r2SCAN+rVV10 run on clean Al(111), surface Al atom (bonded to 6 Al, and to Cl and W of the adsorbate; 0.3 Å above the adsorbate-free surface's top heavy atom) beside the adsorbed product of the step WCl5 → WCl4* + Cl*, θ = 0.91 nm⁻² (remark: the product may have lower forms) finished: Al-Al bond length (min) = 2.80 Å, longest Al–Al bond = 2.88 Å, Al–Cl bond length to the adsorbate = 2.32 Å, Al–W bond length to the adsorbate = 2.94 Å